Computed values

We ran optB88-vdW//r2SCAN+rVV10 on the reaction Mo(NMe2)4 → C8H23MoN4* + H* (by C-H scission; Mo(NMe2)4 = tetrakis(dimethylamido)molybdenum) at a full inhibitor layer of butanethiol (bound by BuSH → C4H9* + S* + ½ H2; 2.7 per nm²), less one molecule per cell, on bare W(110) (1.48 nm² cell) (remark: not checked against measurements; an unconfirmed saddle; its electronic state is in doubt) and found that its surface reaction barrier starting from the adsorbed state is 0.73 eV.
We ran ωB97M-V/C-PCM//B3LYP-D4 on the aqueous cleavage of the Si-O bond of SiF3-OSO2OH (a cluster model of SiO2 in sulfuric acid) by OH⁻ (3 further explicit waters, etchant at 1 mol/L, associative path) (remark: this method missed its lab check) and found that its Gibbs energy change ΔG for forming the prereaction complex from the separated reactants at 25 °C is -141.7 kJ mol⁻¹, its ΔG of the first intermediate (adduct) vs. separated reactants at 25 °C is -164.6 kJ mol⁻¹, its TS2 free energy referenced to the free reactants (H-transfer step, T = 25 °C) is -151.8 kJ mol⁻¹, its G(INT2, adduct) − G(separated reactants) at 25 °C is -172.8 kJ mol⁻¹, its ΔG‡ for Si-O bond cleavage via TS3 measured from the separated reactants at 25 °C is -151.6 kJ mol⁻¹ and its ΔG(separated reactants → product complex) at 25 °C is -172.9 kJ mol⁻¹.
We ran DFT-r2SCAN on O on N's site in a stack of amorphous HfO₂ between TaN(001) electrodes (outermost electrode layer at interface 1, site coordinated by 1 Hf + 5 Ta, 8.0×10¹³ cm⁻²) (remark: one site in one model; only its sign was checked against measurements) and found that its change in electron barrier height, ΔΦ_B,n (positive = higher EWF) is -0.07 eV.
We ran DFT-PBEsol on Ge-substituted perovskite BaTiO₃ (1 Ge on Ti sites per 8 formula units) (equilibrium R3m lattice, pseudocubic axes a, b, c from shortest to longest) (remark: the same calculation in r2SCAN+rVV10 missed its lab check; the cell is polar, so this may be a frozen ferroelectric's response) and found that its frequency of the soft mode polarized along a is 167 cm^-1, its soft-mode frequency ω_s in the b direction is 167 cm^-1, its soft-mode frequency ω_s in the c direction is 167 cm^-1, its proportion of the ionic dielectric response along a arising from the soft phonon is 0.32, its soft-mode fraction of the ionic dielectric constant along b is 0.32 and its soft-mode fraction of the ionic dielectric tensor component ε_ion,cc is 0.32.
We ran DFT-r2SCAN on an O atom (bonded to 4 Zn; 2.96 Å from the defect) at an O vacancy holding one H (charge +1; as H on metal; the missing O was bonded to 2 In and 1 Zn; nearest metals Zn at 1.9 Å, In at 1.9 Å, In at 2.1 Å, Zn at 3.4 Å and Zn at 3.5 Å) in amorphous In-Zn oxide (In:Zn = 1:1) (remark: such values missed their lab check; a learned potential made the glass) and found that its oxygen-17 quadrupolar coupling C_Q is -1.70 MHz and its electric field gradient asymmetry parameter is 0.72.
We ran PBEsol on HSE06 geometries on C on O's site next to a vacancy of O in beta-Ga2O3 (C2/m) (charge +1, spin 1/2, on the O site with 3 Ga at a mean 1.91 Å and the O site with 4 Ga at a mean 2.01 Å, about Cs symmetry, nucleus: Ga with 3 O at 1.87 to 1.89 Å and 1 C at 1.94 Å, 1.94 Å from the atom with the most spin) (remark: this charge is never the stable one; the isotropic part lacks core polarization) and found that its A_iso(⁶⁹Ga) is -95.7 MHz and its axial hyperfine coupling constant b of ⁶⁹Ga (with A∥ = a + 2b) is 11.0 MHz.
When atomic chlorine adsorbed on the (0001) surface of elemental ruthenium (P6₃/mmc) (stepped (011̄9), unreconstructed, step type: A (close-packed, square microfacet), step sequence: alternating A/B, avg. terrace width: 10.5 Å, Cl line density: 1 per 8.1 Å of step, Cl site: step, bonded neighbors: 2 Ru (step edge)) is calculated with DFT-PBEsol, the height relative to the unrelaxed step edge is 1.63 angstrom, the lateral offset from the unrelaxed step edge toward the lower terrace is 0.85 angstrom and the nearest Cl–Ru separation is 2.35 angstrom.
When the Si adatom on the Si-terminated (101̄1) surface of C40 VSi₂ (lowest-energy displacement pattern found for the top atoms in the termination's own unit cell) is calculated with DFT-PBEsol (remark: the same calculation in r2SCAN missed its lab check on pure metals' adatoms; uses lower magnetic states in which it wasn't relaxed; this form of the face wouldn't be stable in equilibrium), the migration energy along [010] is 0.68 eV.
When diffusion of interstitial S in low quartz (silicon(IV) oxide) (path: the lowest for long-range travel along one line, charge -2) is calculated with DFT-PBEsol (remark: not checked against measurements), the migration energy ΔE_m is 0.52 eV.
When the gas-phase dissociative ionization e⁻ + AsMe2(SMe) → AsMe(SMe)⁺ + CH3 + 2 e⁻ is calculated with B2GP-PLYP-D3(BJ)//ωB97X-D3(BJ) (remark: not checked against measurements), the 0 K thermochemical limit for the reaction is 9.58 eV.
We ran HSE06-D3(BJ) on r2SCAN+rVV10 geometries on parallel bilayer InSe with AbbA BccB stacking (under -4% biaxial strain, stacking listed bottom to top, anions in uppercase) (remark: not checked against measurements) and found that its electrostatic potential difference (vacuum above minus vacuum below) is -8.2 mV.
When a vacancy–O defect pair (V_W–O_Se) in 2H-tungsten(IV) selenide (2H stacking, cell parameters taken from experiment, defect charge -2) is calculated with DFT-r2SCAN (remark: such values missed their lab check, which had only other elements; the ground state's spin is unsure), the initial-state ΔE_B(Se 3d), defective minus perfect crystal, for a single atom 3.4 Å from the defect centre (highest signed value of 3 site types there) is -0.62 eV, the initial-state E_B(defective) − E_B(pristine) for W 4f, averaged over 2 atoms 3.5 Å from the defect center is -0.69 eV, the initial-state Se 3d core-level binding energy shift relative to the pristine crystal for an atom 4.1 Å from the defect center is -0.52 eV, the initial-state Se 3d core-level binding energy shift relative to the pristine crystal for an atom 4.2 Å from the defect center is -0.54 eV and the initial-state E_B(defective) − E_B(pristine) for W 4f, averaged over 2 atoms 4.3 Å from the defect center is -0.80 eV.